Computed values

r2SCAN gives L12 lanthanum tristannide (uniaxial ε_[001] = +2.25%, ε⊥ = 0) an energy difference ΔE with respect to the unstrained lattice of 3.161 meV per atom and a uniaxial stress (+ tensile, − compressive) of 1.614 GPa.
PET-MAD-S 1.6 (machine-learned potential) predicts that Pt2Si3 [P63/mmc] ((0001) plane strained biaxially by +2.4%, remaining dimensions unchanged) has an energy difference ΔE with respect to the unstrained lattice of 17.96 meV per atom and a mean in-plane stress (negative in compression) of 7.119 GPa.
PBE gives W2TeO9 [Cmmm] (under uniaxial strain of -1.2% in the [100] direction) an energy difference ΔE with respect to the unstrained lattice of 2.411 meV per atom and a uniaxial stress (+ tensile, − compressive) of -4.316 GPa.
AM05 predicts that CdZnS2 [P3m1] (uniaxial ε_[0001] = +2%, ε⊥ = 0) has an energy difference ΔE with respect to the unstrained lattice of 3.239 meV per atom and a uniaxial stress (+ tensile, − compressive) of 2.216 GPa.
PBE gives InGa2Al5N8 [P-42m] (-1% isotropic strain within the (001) plane) an energy difference ΔE with respect to the unstrained lattice of 1.916 meV per atom and a mean in-plane stress (negative in compression) of -2.562 GPa.
GFN1-xTB (tight binding) predicts that gallium nitride (+4.5% isotropic strain within the (0001) plane) has an energy difference ΔE with respect to the unstrained lattice of 31.77 meV per atom and a mean in-plane stress (negative in compression) of 8.030 GPa.
PET-OMat-S (machine-learned potential) gives CuCo2O4 [Fd-3m] (+1.6% biaxial strain in the (001) plane) an energy difference ΔE with respect to the unstrained lattice of 2.501 meV per atom and a mean in-plane stress (negative in compression) of 2.479 GPa.
revPBE+D3 gives wurtzite AlN [P63mc] (-3% uniaxial strain along [11-20]) (remark: doubtful: it includes the strain energy of another functional's geometry) an energy difference ΔE with respect to the unstrained lattice of 2.352 meV per atom.